DFT results

HSE06-D3(BJ)//r²SCAN+rVV10 with a ωB97M-V cluster correction predicts that the etch step (*Ge)(*Si)SiF2 + HF(g) → (*Ge)SiF3 + *SiH (HF breaking the Si-Si back bond; once the site has reacted with 1 F2; Ge in place of one of the site's Si neighbours) on (100) silicon with a 2×1 dimer reconstruction and every dimer atom singly F-terminated (lateral cell size: 1.18 nm²) (remark: not checked against measurements) has an adsorption energy before reaction (negative if bound) of -0.30 eV and a reaction energy (from the separated reactants to the product) of -1.30 eV.
r²SCAN+rVV10 predicts that the reaction O-SiH(NMe2)2* + O3 → O-Si(NMe2)2(OOOH)* (oxidant's insertion; following O-H* + SiH(NMe2)3 → O-SiH(NMe2)2* + HNMe2; the grafted Si is bonded to one O of the surface) on α-cristobalite SiO2(101) with 4.9 single silanols per nm² (1.63 nm² cell) (remark: not checked against measurements) has an adsorption energy before reaction (negative if bound) of -0.65 eV, a reaction energy (from the separated reactants to the product) of -3.82 eV and a reaction energy (from the separated reactants to the product, at the best site found) of -3.89 eV.